PBEsol against the same mixture relaxed again predicts that Pm2YSi2 [P4/mbm] (compare: mixture) has a formation energy with respect to competing phases (PBEsol) of -52 meV atom⁻¹.

PBEsol against the same mixture relaxed again predicts that La2NiGaSi2 (lanthanum nickel gallium silicide) [Imm2] (compare: mixture) has a formation energy with respect to competing phases (PBEsol) of 36 meV atom⁻¹.